DFT results

PBE+D3 predicts that tetragonal Ba₂HgZnO₄ [P4/mmm, #123] has a volume per atom of 18.9 Å^3/atom. GGA-PBE predicts that tetragonal Pb₂SeTe [P4/mmm, #123] (P2/m ordering, 67% unlike pairs) has a volume per atom of 32.7 Å^3/atom.